* GaIn3AlPt [I2_12_12_1, #24]: PBEsol cell volume per atom 21.5 Å³/atom